DFT results

## gaseous BaMe2⁻, doublet, anion of: dimethylbarium
ωB97X-D3(BJ) results
net atomic charge of barium in the Hirshfeld scheme: 0.10 e
net Hirshfeld charge of each methyl (CH3) ligand: -0.55 e
spin population (Hirshfeld) of the barium atom: 0.95
Hirshfeld spin density on each methyl ligand: 0.02